Calculated properties

## monoclinic Bi2GaSbTe6 (Cm)
TPSS results
remark: doubtful: it includes the strain energy of another functional's geometry
energy of mixing from BiSbTe3 and BiGaTe3 in the C2/m structure: 7.956 meV/atom